Q: What does harmonic transition-state theory on r2SCAN+rVV10//rev-vdW-DF2 give for the Langmuir–Hinshelwood step MoOF4* + B* → MoOF3* + BF* on the (110) surface of Mo precovered with 23.2 B per nm² (1.12 nm² cell) (remark: the same calculation in rev-vdW-DF2 missed its lab check on clean surfaces' barriers; the barrier may be too high, as the path starts above the reactants' lowest state; the barrier may be too low, as DFT didn't follow the whole path; DFT didn't follow the whole path; may be too fast, as any rise to the separated fragments isn't counted)?
A: The log10 of the forward rate constant in site⁻¹ s⁻¹ at 200 °C and unit coverages is 4.4, the log10 of the forward rate constant in site⁻¹ s⁻¹ at 300 °C and unit coverages is 5.8 and the log10 of the forward rate constant in site⁻¹ s⁻¹ at 400 °C and unit coverages is 6.9.

Task: estimate the harmonic transition-state theory on rev-vdW-DF2 result for the dissociation of adsorbed Al(CH3)ClI into adsorbed Al(CH3)I and Cl on the Al/Sc-terminated Al3Sc(111) surface (remark: this method missed its lab check on barriers).
Answer: log₁₀ of the forward rate constant kf (s⁻¹) at 200 °C 9.2, log₁₀ of the forward rate constant kf (s⁻¹) at 300 °C 9.8, log₁₀ of the forward rate constant kf (s⁻¹) at 400 °C 10.2, log10 of the reverse rate constant in s⁻¹ at 300 °C, per site at unit coverages 9.7 and log10 of the fraction of gas-phase collisions with the surface that lead to reaction at 300 °C 0.0

Q: What does harmonic transition-state theory on RPBE//rev-vdW-DF2 give for the decomposition of surface-bound COH to surface-bound CO and hydrogen adatom on Rh(111)?
A: The log₁₀ of the forward rate constant kf (s⁻¹) at 200 °C is 3.1, the log₁₀ of the forward rate constant kf (s⁻¹) at 300 °C is 4.8, the log₁₀ of the forward rate constant kf (s⁻¹) at 400 °C is 6.0 and the log10 of the reverse rate constant in s⁻¹ at 300 °C, per site at unit coverages is -2.4.

Q: What does harmonic transition-state theory on rev-vdW-DF2 give for Ru(C2H5)(CO)* dissociation into Ru(C2H5)* and CO* on Ru(10-11) (remark: this method missed its lab check on barriers)?
A: The log₁₀ of the forward rate constant kf (s⁻¹) at 200 °C is 12.1, the log₁₀ of the forward rate constant kf (s⁻¹) at 300 °C is 12.3, the log₁₀ of the forward rate constant kf (s⁻¹) at 400 °C is 12.5 and the log10 of the reverse rate constant in s⁻¹ at 300 °C, per site at unit coverages is 8.8.

Q: What does harmonic transition-state theory on r2SCAN+rVV10//rev-vdW-DF2 give for the decomposition of surface-bound CH3CH2C to surface-bound CH3CHC and hydrogen adatom on Ir(111) (remark: the same calculation in rev-vdW-DF2 missed its lab check on barriers)?
A: The log₁₀ of the forward rate constant kf (s⁻¹) at 200 °C is 6.4, the log₁₀ of the forward rate constant kf (s⁻¹) at 300 °C is 7.5, the log₁₀ of the forward rate constant kf (s⁻¹) at 400 °C is 8.3 and the log10 of the reverse rate constant in s⁻¹ at 300 °C, per site at unit coverages is 6.4.

Task: estimate the harmonic transition-state theory on rev-vdW-DF2 result for cyclo[CCH2CHCHCHCHCHCH]* → cyclo[CCHCHCHCHCHCHCH]* + H* on θ-CuAl2(001) with Al termination (remark: this method missed its lab check on barriers).
Answer: log₁₀ of the forward rate constant kf (s⁻¹) at 200 °C 3.1, log₁₀ of the forward rate constant kf (s⁻¹) at 300 °C 5.0, log₁₀ of the forward rate constant kf (s⁻¹) at 400 °C 6.3 and log10 of the reverse rate constant in s⁻¹ at 300 °C, per site at unit coverages 6.4

Task: estimate the harmonic transition-state theory on rev-vdW-DF2 result for the dissociation of adsorbed SiF2I into adsorbed SiFI and F on Ni/Si-terminated NiSi(010) (b < a < c setting) (remark: this method missed its lab check on barriers).
Answer: log₁₀ of the forward rate constant kf (s⁻¹) at 200 °C 8.6, log₁₀ of the forward rate constant kf (s⁻¹) at 300 °C 9.3, log₁₀ of the forward rate constant kf (s⁻¹) at 400 °C 9.8 and log10 of the reverse rate constant in s⁻¹ at 300 °C, per site at unit coverages 3.8

Q: What does harmonic transition-state theory on RPBE//rev-vdW-DF2 give for the decomposition of adsorbed SiI3N(C(CH3)(NCH3))(CH3) to adsorbed N,N'-dimethylacetamidinate and adsorbed SiI3 over Si-terminated CoSi2(111) (Me-amd: N,N'-dimethylacetamidinate) (remark: a lower, chelated state may have been missed; only an estimate, as no saddle converged; the reactant is unbound in this method, so this means little)?
A: The log₁₀ of the forward rate constant kf (s⁻¹) at 200 °C is 0.7, the log₁₀ of the forward rate constant kf (s⁻¹) at 300 °C is 2.8 and the log₁₀ of the forward rate constant kf (s⁻¹) at 400 °C is 4.3.

Q: What does harmonic transition-state theory on RPBE//rev-vdW-DF2 give for conversion of the ring species cyclo[C(CHCH)CHCHCHCH]* to cyclo[C(CCH)CHCHCHCH]* with release of H* onto Al/Co-terminated CoAl(110)?
A: The log₁₀ of the forward rate constant kf (s⁻¹) at 200 °C is 5.8, the log₁₀ of the forward rate constant kf (s⁻¹) at 300 °C is 7.1, the log₁₀ of the forward rate constant kf (s⁻¹) at 400 °C is 8.0 and the log10 of the reverse rate constant in s⁻¹ at 300 °C, per site at unit coverages is 3.4.

Task: estimate the harmonic transition-state theory on optB88-vdW//rev-vdW-DF2 result for cyclo[CH2CH2CH2CHCH]* ⟶ cyclo[CH2CH2CHCHCH]* + H* on Al3Ta(110) with Al termination (remark: the same calculation in rev-vdW-DF2 missed its lab check on barriers).
Answer: log₁₀ of the forward rate constant kf (s⁻¹) at 200 °C 2.2, log₁₀ of the forward rate constant kf (s⁻¹) at 300 °C 4.1, log₁₀ of the forward rate constant kf (s⁻¹) at 400 °C 5.5 and log10 of the fraction of gas-phase collisions with the surface that lead to reaction at 300 °C -7.6

Q: What does harmonic transition-state theory on RPBE//rev-vdW-DF2 give for the reaction Ta(NH2)I4* → Ta(HI)(NH)I3* on N-terminated ε-TaN(10-11) (remark: the barrier may be far too high, as the path may not begin at the reactant's lowest pose; only an estimate, as no saddle converged; a reactant or product has no intact minimum)?
A: The log₁₀ of the forward rate constant kf (s⁻¹) at 200 °C is -18.5, the log₁₀ of the forward rate constant kf (s⁻¹) at 300 °C is -12.8 and the log₁₀ of the forward rate constant kf (s⁻¹) at 400 °C is -8.7.

Q: What does harmonic transition-state theory on r2SCAN+rVV10//rev-vdW-DF2 give for SiH3F* dissociation to SiH3* and F* on C54-phase TiSi2(131) with mixed Si/Ti termination (indexed with a < b < c) (remark: the same calculation in rev-vdW-DF2 missed its lab check on barriers)?
A: The log₁₀ of the forward rate constant kf (s⁻¹) at 200 °C is 9.6, the log₁₀ of the forward rate constant kf (s⁻¹) at 300 °C is 10.1, the log₁₀ of the forward rate constant kf (s⁻¹) at 400 °C is 10.4, the log10 of the reverse rate constant in s⁻¹ at 300 °C, per site at unit coverages is 0.2 and the log10 of the fraction of gas-phase collisions with the surface that lead to reaction at 300 °C is 0.0.